Simulation summary

SnSi3C2Ge2 (Pm) (at 20 GPa) was studied in MS2, where its density of electronic states g(E) within roughly 0.2 eV on either side of the Fermi level equals 0.181 states/eV per atom.

Within DFT-PBE, HfTiGe₂Si₂ (C2, no. 5) is found to have a density of electronic states g(E) within roughly 0.2 eV on either side of the Fermi level of 0.352 states/eV per atom.

Nb2CN (P4/nmm) (+4.5% uniaxial strain along [001], other dimensions held) was studied in AM05, where its density of electronic states g(E) within roughly 0.2 eV on either side of the Fermi level equals 0.484 states/eV per atom.

Within DFT-PBE, Zr₄Al₂CN (P3̄m1, no. 164) (on the lattice of Ti4Al2CN) is found to have a density of electronic states g(E) within roughly 0.2 eV on either side of the Fermi level of 0.426 states/eV per atom.

La₂Rh₂Li intermetallic (P4/mbm, no. 127) was studied in DFT-r2SCAN, where its density of electronic states g(E) within roughly 0.2 eV on either side of the Fermi level equals 0.688 states/eV per atom.

Within DFT-PBE, Ti₃NbN₄ (titanium niobium nitride) (P4/mmm, no. 123) is found to have a density of electronic states g(E) within roughly 0.2 eV on either side of the Fermi level of 0.428 states/eV per atom.

Within DFT-r2SCAN, Cu₂CoSiTe₄ (I4̄2m, no. 121) (remark: not the ground state) is found to have a density of electronic states g(E) within roughly 0.2 eV on either side of the Fermi level of 0.212 states/eV per atom, a spin polarisation near the Fermi level of -34.66 % and a highest spin moment of any atom of 2.203 μ_B.

TiNbC2 (R-3m) was studied in DFT-PBE, where its density of electronic states g(E) within roughly 0.2 eV on either side of the Fermi level equals 0.314 states/eV per atom and its Fermi-surface average of vF equals 6.231 10⁵ m/s.

SnReS₂Se₂ (P3m1, no. 156) was studied in rev-vdW-DF2, where its density of electronic states g(E) within roughly 0.2 eV on either side of the Fermi level equals 0.529 states/eV per atom.

GePbCSn (P3m1, no. 156) (at 4 GPa) was studied in PW91, where its density of electronic states g(E) within roughly 0.2 eV on either side of the Fermi level equals 0.286 states/eV per atom.

Within PW91, HfTiGeSi3 (C2) (+1.2% biaxial strain in the (001) plane) is found to have a density of electronic states g(E) within roughly 0.2 eV on either side of the Fermi level of 0.352 states/eV per atom.

Within WC, Ti3C2 MXene (P63/mmc) (remark: doubtful) is found to have a density of electronic states g(E) within roughly 0.2 eV on either side of the Fermi level of 0.289 states/eV per atom.

L12 ScAl3 (Pm-3m) (+0.75% biaxial strain in the (001) plane) was studied in DFT-PBE, where its density of electronic states g(E) within roughly 0.2 eV on either side of the Fermi level equals 0.337 states/eV per atom, its Fermi-surface average of vF equals 7.021 10⁵ m/s, its strain-induced change in total energy equals 1.101 meV atom⁻¹ and its mean biaxial stress (tension positive) equals 1.407 GPa.

Within r2SCAN+rVV10, 1T-rhodium ditelluride is found to have a density of electronic states g(E) within roughly 0.2 eV on either side of the Fermi level of 0.520 states/eV per atom and a Fermi-surface average of vF of 6.422 10⁵ m/s.

TiNb₃N₂ (titanium niobium nitride) (Imm2, no. 44) was studied in DFT-PBEsol, where its density of electronic states g(E) within roughly 0.2 eV on either side of the Fermi level equals 0.762 states/eV per atom.

WMo3 (P2/m) was studied in DFT-PBEsol, where its density of electronic states g(E) within roughly 0.2 eV on either side of the Fermi level equals 0.580 states/eV per atom.